Computed values

We ran r²SCAN on a (011̄5)-oriented surface of V₃Ru₄Si (R3̄m, rhombohedral) and found that its work function Φ is 4.14 eV. We ran r²SCAN on the (210) surface of CuS2 (Pa-3) and found that its work function Φ is 5.40 eV. We ran r²SCAN on a (100)-oriented surface of Y₃Ag (Pnma, orthorhombic) and found that its work function Φ is 3.11 eV. We ran r²SCAN on the (110) surface of MgTi4Co5 (P4/mmm) and found that its work function Φ is 4.25 eV. When the (111) surface of L12 TaRh3 (Pm-3m) is calculated with r²SCAN, the work function Φ is 4.94 eV. When a (401̄)-oriented surface of Fe₈Co₂Cu (C2/m, monoclinic) is calculated with r²SCAN, the work function Φ is 4.03 eV. We ran r²SCAN on a (010)-oriented surface of SrMg₅Sn₂ (Immm, orthorhombic) and found that its work function Φ is 3.14 eV. When the (101) surface of Co2C (Pnnm) is calculated with r²SCAN, the work function Φ is 4.71 eV. When a (101)-oriented surface of BaSrCu₂O₄ (P4/mmm, tetragonal) is calculated with r²SCAN, the work function Φ is 3.39 eV. When a (011)-oriented surface of Ta₆Mo₅Mn (Immm, orthorhombic) is calculated with r²SCAN, the work function Φ is 3.89 eV. When the (011) surface of Fe2CuGe2 (Pmma) is calculated with r²SCAN, the work function Φ is 4.80 eV. When a (011̄8)-oriented surface of Zr₄PbC₃ (R3̄m, rhombohedral) is calculated with r²SCAN, the work function Φ is 3.52 eV. When a (011̄1)-oriented surface of GeTe₂ (P3̄m1, trigonal) is calculated with r2SCAN+rVV10, the work function Φ is 4.93 eV. We ran r²SCAN on a (130)-oriented surface of Ni₄GeB (C2/c, monoclinic) (non-spin-polarized) and found that its work function Φ is 4.68 eV. We ran r²SCAN on a (114)-oriented surface of Fe₃Al₂Si₄ (Cmcm, orthorhombic) (non-spin-polarized) and found that its work function Φ is 4.71 eV. When a (001)-oriented surface of FeCo₃Ge (Cmcm, orthorhombic) is calculated with r²SCAN, the work function Φ is 4.69 eV. When a (101̄1)-oriented surface of Li₄LaP₂ (R3̄m, rhombohedral) is calculated with r²SCAN, the work function Φ is 1.71 eV. When a (101̄)-oriented surface of MnCoSi₂ (P2₁, monoclinic) is calculated with r²SCAN, the work function Φ is 4.77 eV. When a (110)-oriented surface of KAg₉Zn₂ (I4₁/amd, tetragonal) is calculated with r²SCAN, the work function Φ is 3.61 eV. We ran r²SCAN on the (31-2) surface of Fe3Pd8 (C2/m) and found that its work function Φ is 4.82 eV. When a (103)-oriented surface of TaCo₂B₂ (I4/mmm, tetragonal) (non-spin-polarized) is calculated with r²SCAN, the work function Φ is 4.69 eV. When a (101̄)-oriented surface of Y₂GaSn (P2₁/m, monoclinic) is calculated with r²SCAN, the work function Φ is 2.73 eV. When a (0001)-oriented surface of hexagonal W₂N₃ is calculated with r²SCAN, the work function Φ is 7.16 eV. We ran r²SCAN on a (131)-oriented surface of Fe₁₃Ge₂ (P1̄, triclinic) and found that its work function Φ is 4.71 eV.